Within r²SCAN ΔSCF on r²SCAN+rVV10 geometries, a surface Hf atom (bonded to 6 O, and to N of the adsorbate; 0.8 Å below the adsorbate-free surface's top heavy atom) beside intact adsorbed SiH3(NiPr2) on bare monoclinic-phase HfO2 (-111) substrate (areal coverage of 0.76 per square nanometer) (remark: its lab check passed, but had no case like this; at best metastable, as a reacted form is lower; less sure for a transition metal in a compound) is found to have a Hf 4f7/2 chemical shift referenced to the substrate's own Hf 4f7/2 line of -0.04 eV, a Hf 4f7/2 XPS shift due to initial-state effects, measured from the substrate's own peak of -0.02 eV and a ΔBE_final(Hf 4f7/2) vs. substrate peak of -0.02 eV.